Computed values

Pb5S4Se (R-3m), (11-20) surface, 4.2 Å film by DFT (PBEsol) => γ_surf 0.28 J/m2
Cu₃Pt (C2/m, No. 12), (010) surface, 4.1-Å-thick slab by DFT (PBEsol) => mean nearest-neighbour (NN) spacing 2.498 Å, film thickness (nucleus to nucleus) 2.644 Å, shortest interatomic distance 2.476 Å
ZrTiSi2 (Pmn21), (100) surface, 7.4 Å film by r2SCAN meta-GGA => average DOS within approximately ±0.2 eV of the Fermi level 0.523 states/eV per atom
Cs₂O (R3̄m, No. 166), (112̄0) surface, 4.3-Å-thick slab by DFT-LDA => conduction band minimum below the vacuum level 0.64 eV [lab value: Cs2O (R-3m): electron affinity 0.6 eV (n-type)]
cubic MgRbF₃ by vdW-DF-cx => calculated energy gap 6.99 eV
AsP (R3m, No. 160) by SevenNet-l3i5 (machine-learned potential) => average volume per atom 19.5 Å³/atom
HfZrMo4 (F-43m), Ta substituting for Zr, 1 in 4 by WC => average DOS within approximately ±0.4 eV of the Fermi level 0.591 states/eV per atom
Sn₃ZrC₄ (P4̄3m, No. 215) by DFT (PBEsol) => formation energy 0.58 eV/atom
SnNbS₄ (C2/m, No. 12) by PBE+D3(BJ) => formation energy -0.78 eV/atom
SnVS₄ (P2/m, No. 10), point defect Al_Sn, substitution level 1/4 by PBE+D3(BJ) (remark: not the ground state) => average DOS within approximately ±0.4 eV of the Fermi level 0.445 states/eV per atom, net μ_spin per cell 0.000 Bohr magnetons, largest local spin magnetic moment μ_spin 0.645 Bohr magnetons
Mo₂AsP (Pmn2₁, No. 31), (100) surface, 8.3-Å-thick slab by DFT (PBE) => γ_surf 1.74 J/m2
ZrHfO₄ (P2₁, No. 4), point defect Oᵢ⁰, 24-atom supercell, elemental reference states by MACE-MPA-0+D3(BJ) (machine-learned potential) => ΔEf 1.47 eV